At the r2SCAN+rVV10 with HSE06 band edges level, a film of tetragonal zirconium silicon sulfide (001) on orthorhombic thallium(III) fluoride (010) (remark: this method failed a lab check: a barrier's change between two metals on one substrate) shows a Schottky barrier to the conduction band of -0.794 eV and a Schottky barrier to the valence band of 4.03 eV.
At the r2SCAN+rVV10 with HSE06 band edges level, a film of fcc copper(111) on orthorhombic Ba₂PdF₆(111), fit 2 (remark: this method failed a lab check: a barrier's change between two metals on one substrate) shows a Schottky barrier to the conduction band of 1.51 eV and a Schottky barrier to the valence band of 2.52 eV.